Compound & Case & Theory & Remark & Shortest bond from adsorbate Hf to surface Ru [Å] \\
\hline
HfCp2Cl2 adsorbed on bare Ru(0001) & 0.99 intact molecules per nm² & rev-vdW-DF2 & at best metastable, as a reacted form is lower in r2SCAN+rVV10 & 2.87 \\